DFT results

Q: What does vdW-DF3-opt2 give for Zr4NiSi (space group I422)?
A: The V/N is 18.5 A^3/atom.

Task: estimate the HSE06 result for potassium gallium hydride (space group F-43m).
Answer: formation energy from the elements -0.18 eV/atom

Q: What does HSE06 give for ScGaAl2O6 (space group R3m)?
A: The computed bandgap energy is 4.92 eV.

Task: estimate the vdW-DF2 result for GeIBr (space group C2/m) (remark: without LO-TO splitting).
Answer: highest optical phonon frequency at Γ 163 1/cm

Task: estimate the HSE06+D3 result for TeSe2 (space group C2).
Answer: minimum optical phonon frequency ω_min at the Γ point (imaginary modes negative) 95.46 1/cm

Task: estimate the PET-MAD-S 1.6 (machine-learned potential) result for Cd4HgSeTe4 (space group I-4).
Answer: B0 40 GPa

Task: estimate the PET-OMAD-S (machine-learned potential) result for MgAg2Cu (space group I4/mmm) (remark: without LO-TO splitting).
Answer: highest optical phonon frequency at Γ 272 1/cm

Q: What does LDA give for HfV2WO10 (space group P4) (remark: doubtful: it includes the strain energy of another functional's geometry)?
A: The formation energy from the elements is -2.80 eV/atom.

Q: What does r2SCAN+D3(BJ) give for Sc5InYN7 (space group R3m)?
A: The computed minimum direct band gap is 1.491 eV.

Task: estimate the PBEsol result for KIn2ClBr2 (space group I4/mmm).
Answer: effective mass of electrons 0.30 m_e

Q: What does SevenNet-l3i5 (machine-learned potential) give for Mo4Cu3Pt (space group Fmm2)?
A: The V/N is 14.2 A^3/atom.

Q: What does rMS-RPBEl give for NaPbSeI (space group R3m)?
A: The effective mass of electrons is 0.56 m_e.